Simulation summary

According to r²SCAN, Li3CrH4O (space group Cm) has a cell volume per atom of 9 Å3/atom.
According to r²SCAN, SrCuSF (space group Cmcm) has an E_f of -2.2 eV per atom.
According to r²SCAN, BaMgTiO4 (barium magnesium titanium oxide) (space group I-4) has an E_f of -3.2 eV per atom.
At the r2SCAN+D4 level, Al(OH)3·H2O (space group Pc) shows a cell volume per atom of 6 Å3/atom.
At the r²SCAN level, the Sc-Mn-Co compound Sc2MnCo (space group Fm-3m) shows an E_f of -0.2 eV per atom.
At the GGA-PBE level, ThCr2Si2-type HoIr2Si2 shows an E_f of -1.1 eV per atom.
According to GGA-PBE, La3B12O2 (space group I4/mmm) has a K0 of 153 GPa.
According to r²SCAN, the Mg-Zr-Os-Sn compound MgZrOsSn (space group F-43m) has a density ρ of 9.87 g/cc, an energy relative to competing phases of 115 meV per atom and an E_coh of 5.00 eV per atom.
According to r²SCAN, Si2CO6 (space group R-3m) has a calculated minimum vertical gap between the valence and conduction bands of 6.66 eV.
At the r²SCAN level, Cs8I7 (space group Fm-3m) shows a cell volume per atom of 63 Å3/atom.
At the r2SCAN+U level, Sr3Cr10O16 (strontium chromium oxide) (space group Pmm2) shows a cell volume per atom of 12 Å3/atom.
At the r²SCAN level, GdPtPb (space group P-62m) shows a density ρ of 13.43 g/cc, an energy relative to competing phases of -24 meV per atom, an E_coh of 5.11 eV per atom and a N(EF) of 0.36 per eV per atom.